First-principles data

According to HSE, Mg on Hf's site in a stack of amorphous HfO2 between Ru(0001) electrodes (2.9 Å from the electrode's outer plane at interface 1, at a site bonded to 5 O + 3 Ru, 10.5×10¹³ per cm²) (remark: one site in one model; run without spin) has a ΔN$_{Bader}$ of the electrode due to the defect (positive for electrons gained) of -0.81 and a Bader effective charge of the Mg atom (negative = electrons gained) of 1.75 e.